First-principles data

Task: estimate the HSE06 result for Cd4SSe2Te (P-4m2, no. 115) (external pressure of 2 GPa).
Answer: calculated band gap 1.44 eV